When the gas-phase dissociative electron attachment e⁻ + SiPhF2 → SiPhF + F⁻ is calculated with PBE0-D3(BJ)//ωB97X-D3(BJ) (remark: not checked against measurements), the thermochemical threshold at 0 K is 1.84 eV.
We ran LAK ΔSCF on r²SCAN geometries on a Zn atom (with a share of the trapped electrons; neighbours O at 1.94 and 1.99 Å; nearest metal Ga at 2.46 Å; 3.83 Å from the defect) at interstitial H (charge -1; as a hydroxyl; nearest metals Zn at 2.7 Å, In at 2.7 Å, Ga at 3.0 Å, Ga at 3.1 Å and In at 3.2 Å) in amorphous InGaZnO4 of low density (5.24 g/cm³) (remark: not checked against measurements; a learned potential made the glass; metals trap two of the electrons, and in HSE06 such forms are almost never as stable as charge +1; includes a lasting rearrangement of the glass; without the cell's charged background, about 0.2 eV higher per unit of positive charge) and found that its Zn 2p BE shift vs. mean Zn BE of the defect-free film is 0.61 eV.
When MgZn2-type Cu2Cd is calculated with r²SCAN + Boltzmann transport (remark: this method missed its lab check), the ρph along the a axis at 295 K is 6.28 μΩ·cm, the c-axis phonon-limited resistivity at 295 K is 8.19 μΩ·cm and the average electrical resistivity over crystal directions at 295 K, phonon scattering only is 6.81 μΩ·cm.
We ran ωB97M-V//ωB97X-D3(BJ) on the gas-phase dissociative ionization e⁻ + ZnMe2(OMe2) → ZnMe2 + Me2O⁺ + 2 e⁻ (remark: not checked against measurements) and found that its thermochemical threshold at 0 K is 9.98 eV.
We ran r²SCAN+rVV10//rev-vdW-DF2 on SiCl3I* dissociation to SiCl2I* + Cl* on Ni-terminated δ-Ni2Si(100) (cell axes ordered b < a < c) (remark: the same calculation in rev-vdW-DF2 missed its lab check; the saddle is mainly another motion than the bond's breaking) and found that its activation energy (Ea) relative to the adsorbed reactant state is 0.36 eV and its ETS relative to the gas-phase reactant is -1.14 eV.
We ran rev-vdW-DF2 on r²SCAN+rVV10 geometries on one Cl2 molecule in borophosphosilicate glass with three B and two P to 14 Si (modelled as Si28B6P4O75) (at one cell's bottleneck, in a ring of 6 Si, 1 B, 1 P and 8 O atoms, centred 1.83 Å from the nearest atom of the undisturbed glass, closest contact Cl to O 2.69 Å) (remark: not checked against measurements; the glass is a bond-switching model; a lower path may be missing) and found that its permeation barrier (highest point on the lowest-barrier path through the glass, relative to the free gas) is 1.36 eV and its diffusion activation energy ED (maximum along the most favourable pathway through the glass, measured from the most stable site) is 1.61 eV.
We ran r²SCAN+rVV10 on 2-atom titanium cluster on the (111) surface of iridium (lowest-energy structure lying parallel to the surface) and found that its closest Ti···Ti contact within the cluster is 3.26 Å, its min. distance to a surface iridium atom is 2.30 Å, its Σq_Bader over the cluster atoms is 2.50 e, its cluster-projected net spin moment, Hirshfeld scheme is 0.0 Bohr magnetons and its cluster–support adhesion energy, E_adh (gas-phase cluster fixed in the adsorbed geometry as reference, positive for binding) is 11.37 eV.
We ran DFT (PBEsol) on perovskite-phase SrTiO3 with Sn occupying 2 of the Ti sites in 8 formula units (one quasi-random cell, stress-free, space group Cc, pseudocubic axes a ≤ b ≤ c, single domain at 0 K and fixed strain) (remark: the same calculation in r2SCAN+rVV10 missed its lab check; seems to include a switch that may be irreversible; the cell is polar, so this may be a frozen ferroelectric's response; omits the quantum motion that keeps real SrTiO3 non-polar) and found that its ΔD/(ε0 ΔE) along c between E = ±1 MV/cm is 139, its field-induced polarization at 1 MV/cm along c (stiffer field polarity) is 8.71 μC/cm2, its stored energy density at 1 MV/cm along c (stiffer field polarity) is 3.33 J/cm³, its P(1 MV/cm) − P(0) along c in the softer sense is 15.65 μC/cm2 and its capacitive energy density at a c-axis field of 1 MV/cm (dielectrically softer polarity) is 3.39 J/cm³.
We ran r²SCAN+rVV10 on a surface N atom (bonded to 2 H and Al, and to B of the adsorbate; donating 3 H bonds to N; 0.2 Å above the adsorbate-free surface's top heavy atom) beside intact adsorbed BCl3 on AlN(0001), with NH2 on three in four of the top Al atoms and NH3 on the rest (coverage 1.00 per nm²) (remark: the slab has an unscreened polarization field) and found that its shortest N–H bond is 1.03 Å, its longest N–H bond length is 1.06 Å, its d_N-Al is 2.09 Å, its N–B bond length to the adsorbate is 1.60 Å and its H···N length of the shortest donated hydrogen bond is 1.78 Å.
We ran scalar-relativistic r²SCAN on a pair of neutral Si and Cs atoms in vacuum (spin-polarized (unrestricted), lowest state found) and found that its net number of unpaired electrons at 0.25 Å is 3, its net number of unpaired electrons at 0.3 Å is 3, its net number of unpaired electrons at 0.35 Å is 3, its net number of unpaired electrons at 0.4 Å is 1, its net number of unpaired electrons at 0.45 Å is 1 and its net number of unpaired electrons at 0.5 Å is 3.
When the N/Rh(111) adsorption system (θ_N = 1/4 ML) is calculated with DFT (PBEsol) (remark: the added element's arrangement is assumed), the workfunction is 5.7 eV.
When O-deficient t-Hf0.5Zr0.5O2 (P42/nmc) with 6.25% of O sites vacant and uncompensated (fully relaxed, single Hf16Zr16O60 SQS) is calculated with DFT (LDA) (remark: not checked against measurements), the smallest pseudocubic lattice constant is 5.004 Å, the median of the three pseudocubic lattice parameters is 5.013 Å and the largest of the three pseudocubic cell lengths is 5.087 Å.
We ran ωB97M-V//ωB97X-D3(BJ) on the gas-phase dissociative ionization e⁻ + SiCl(NMe2)2 → Si(NMe2)2⁺ + Cl + 2 e⁻ (remark: not checked against measurements) and found that its thermochemical threshold at 0 K is 10.36 eV.
When the reaction (O)2Zr(NMe2)2* + H2O → (O)2Zr(NMe2)(OH)* + HNMe2 (co-reactant's ligand exchange; following O-H* + Zr(NMe2)4 → O-Zr(NMe2)3* + HNMe2 and then O-H* + O-Zr(NMe2)3* → (O)2Zr(NMe2)2* + HNMe2; the grafted Zr is bonded to four O of the surface) on hydroxylated monoclinic ZrO2(-111), with 4.5 bridging OH per nm² (1.33 nm² cell) is calculated with r²SCAN+rVV10 (remark: this method missed its lab check on barriers; a higher saddle may lie on the way; the saddle covers only a later part of the step), the Ea from the start of the path is 0.21 eV, the apparent activation energy (TS relative to the separated reactants) is -1.34 eV, the reverse barrier height with respect to an intermediate is 0.26 eV and the energetic span of the reaction path, desorption included (largest rise from any state to a later one) is 1.59 eV.
When the etch step *Hf + *OH + HF(g) + H2O(g) → *Hf-F + H2O(g) + H2O(g) (HF turning OH into H2O, with H2O as the proton's relay) on amorphous HfO2 with 6.7 OH per nm² (1.19 nm² cell) is calculated with transition-state theory on ωB97M-V//r²SCAN+rVV10 (remark: not checked against measurements; one patch of a glass that a learned potential made; the barrier may be largely the molecule's release from another site; the products lie above the transition state), the base-10 logarithm of the forward rate constant in s⁻¹ at 25 °C, with the adsorbed state as the initial state is 5.3, the base-10 logarithm of the forward rate constant in s⁻¹ at 250 °C, with the adsorbed state as the initial state is 8.4 and the base-10 logarithm of the forward rate constant in s⁻¹ at 600 °C, with the adsorbed state as the initial state is 10.1.
When a free-standing 1.07 nm thick (001) film of TiSi2 (Fddd) (with a the shortest axis and c the longest, 5 atomic layers, with 5.1 O atoms/nm² adsorbed in an ordered layer on the top face) is calculated with RPBE on rescaled r²SCAN geometries (remark: this method missed its lab check on elements' work functions), the mean work function φ (upper and lower surfaces) is 3.71 eV.
When zinc blende GaN doped with 8.33% B on the cation sites (fully relaxed, single Ga44B4N48 SQS) is calculated with DFT (PBEsol) (remark: not checked against measurements), the cell length a is 4.424 Å.
We ran a mean-field microkinetic model on RPBE//rev-vdW-DF2 (worse than guessing on published processes) on ruthenium thermal ALD on the Ru(10-11) surface by alternating Ru(TMM)(CO)3 and N2H4 pulses (doses: 10 Pa for 2 s then 100 Pa for 10 s, with 5 s purges, tmm: trimethylenemethane) (remark: this model missed its lab check; the model has no sink for the precursor's carbon, so any that stays limits growth; no sign that the precursor is stable) and found that its ALD window upper limit (scan range 50–400 °C) is 400 °C.
When the Pt adatom on Pt2Si(110) (I4/mmm, Si termination) (bulk-truncated surface, most stable termination) is calculated with DFT (r2SCAN) (remark: not checked against measurements), the Vineyard attempt frequency along [-110] is 0.65 THz and the ν_imag at the saddle point (magnitude), along [-110] is 0.5 THz.
When substitutional copper in C (Fd-3m, #227) (charge +1, spin 1, about C3v symmetry, nucleus: C with 4 C at 1.53 to 1.55 Å, 3.86 Å from the atom with the most spin, mean of 3 alike) is calculated with PBEsol on HSE06 geometries, the A_iso(¹³C) is 8.23 MHz, the anisotropic ¹³C HFC A_aniso (A∥ = A_iso + 2A_aniso) is 1.81 MHz and the Voronoi spin population of the atom is 0.025 electrons.
We ran DFT (r2SCAN) on an O atom (bonded to 3 In; 3.51 Å from the defect) at an O vacancy holding two H (charge +2; as one H on metal and a hydroxyl; the missing O was bonded to 3 In; nearest metals In at 1.9 Å, In at 2.1 Å, In at 2.3 Å, In at 3.1 Å and Ga at 3.3 Å) in amorphous indium gallium zinc oxide with an atomic ratio of In:Ga:Zn = 2:1:1 (remark: such values missed their lab check; a learned potential made the glass) and found that its ¹⁷O C_Q is 3.02 MHz and its asymmetry parameter η of the electric field gradient tensor is 0.56.
When a titanium-for-zinc substitution in wurtzite ZnO is calculated with DD-RSH-CAM (remark: this method missed its lab check on levels), the zero-phonon transition energy for hole capture by the q = +1 defect is 3.56 eV, the dFC (hole capture, initial charge state +1) is 1.36 eV, the average vibrational quantum for hole capture by a center of charge +1 is 76 meV, the S (Huang–Rhys, lower bound) for h⁺ capture at q = +1 is 17.9, the classical barrier ΔEb for non-radiative hole capture in the +1 charge state is 0.89 eV and the luminescence band maximum for radiative capture of a hole by the defect with charge +1 is 2.20 eV.
We ran RPBE on r²SCAN geometries on slip by 1/2[1-11] on (110) in W (Im-3m) (under 2% tensile biaxial strain in the plane) (remark: not checked against measurements) and found that its γus (normal relaxation only) is 1708 mJ/m².
When the gas-phase dissociation ZnEt(SMe)⁺ → Zn(SMe)⁺ + C2H5 is calculated with ωB97M-V//ωB97X-D3(BJ) (remark: not checked against measurements), the D(0 K) is 2.14 eV.
When Fe on W's site beside a vacancy of Se in free-standing monolayer 2H-WSe2 is calculated with rev-vdW-DF2 (remark: its spin or shape changed in this method; not checked against measurements), the formation energy when neutral (from bcc Fe, bcc W and solid Se) is 3.78 eV.
We ran DFT (PBEsol) on wurtzite GaN doped with 25% Y on the cation sites (fully relaxed, single Ga36Y12N48 SQS) (remark: not checked against measurements) and found that its electromechanical coupling factor kt² is 8.6 %.
We ran RPBE on the silicon self-interstitial in ScSi (Cmcm, #63) (remark: the same calculation in r2SCAN missed its lab check on diffusion in compounds) and found that its Em (∥ a) is 1.41 eV, its diffusion activation energy Q along the a axis, defect formation plus migration, stoichiometric composition at 300 °C is 4.46 eV, its migration energy along the c axis is 1.27 eV and its activation enthalpy for diffusion parallel to c, ΔHf + ΔHm, at stoichiometry and 300 °C is 4.31 eV.
We ran PBE0-D3(BJ)/SMD//B3LYP-D4 on the aqueous cleavage of the Si-Si bond of SiH(OSiH3)(SiH3)-SiH3 (a cluster model of silicon's native oxide) by F⁻ (explicit solvation by 3 further H2O, 1 mol dm⁻³ etchant, by an associative mechanism) (remark: this method missed its lab check; no saddle was found, so a constrained structure stands in for it) and found that its ΔG‡(TS1) vs. separated reactants (Si–F formation, 25 °C) is 50.1 kJ/mol, its G(TS2) − G(separated reactants) for the Si–Si bond-breaking step at 25 °C is 71.8 kJ/mol and its Gibbs energy ΔG of transition state 3 (silicon–oxygen bond formation) at 25 °C with respect to the reactants at infinite separation is 75.8 kJ/mol.
When a pair of neutral Al and Mo atoms in vacuum (pair potential normalized to the Coulomb repulsion of the bare nuclei, lowest electronic state obtained) is calculated with scalar-relativistic r²SCAN (remark: not checked against measurements), the ratio of the interatomic potential to the unscreened nuclear Coulomb repulsion at 1.1 Å is 0.00933, the ratio of the interatomic potential to the unscreened nuclear Coulomb repulsion at 1.2 Å is 0.00661, the ratio of the interatomic potential to the unscreened nuclear Coulomb repulsion at 1.3 Å is 0.00461, the ratio of the interatomic potential to the unscreened nuclear Coulomb repulsion at 1.4 Å is 0.00320, the ratio of the interatomic potential to the unscreened nuclear Coulomb repulsion at 1.5 Å is 0.00219 and the ratio of the interatomic potential to the unscreened nuclear Coulomb repulsion at 1.6 Å is 0.00147.
When Cu dopant on the Ge lattice site at the Shockley partial with 90° between its line and Burgers vector in Ge (Fd-3m, #227) (Burgers vector 1/6⟨112⟩, line along ⟨110⟩, glide plane (111), core structure: glide set, with the double-period reconstruction, one defect per 16.1 Å of line) is calculated with dielectric-dependent r²SCAN hybrid on r²SCAN geometries (remark: the same calculation in r2SCAN missed its lab check in Si; an electronic state is unsure), the binding energy to the dislocation (positive = attractive) for a mid-gap Fermi level, charge state -1 at the core and -2 in the bulk is 1.16 eV.
When the V_Al–N complex in Al3Sc (Pm-3m, #221) (N coordinated by 3 Al and 2 Sc, vacancy formation energy included, N from NH3 releasing H2, removed Al referenced to elemental Al) is calculated with r²SCAN+rVV10 on rescaled r²SCAN geometries (remark: not checked against measurements), the heat of solution without zero-point correction is 1.14 eV and the solution energy E_sol with r²SCAN ZPE is 0.72 eV.
When the reaction OH(surface) + HCl(g) → Cl(surface) + H2O(g) on hydroxylated β-Ga2O3(010) (initially 5.8 terminal and 5.8 bridging OH/nm²) with 11.6 OH/nm² replaced by Cl (surface unit cell of 1.37 nm²) is calculated with rev-vdW-DF2//r²SCAN+rVV10 (remark: not checked against measurements; a rebuilt layer, which a real surface needn't reach), the ΔEr averaged over coverage from 0 to this value is -0.03 eV and the average reaction energy from 8.7 per nm² to this coverage is 0.30 eV.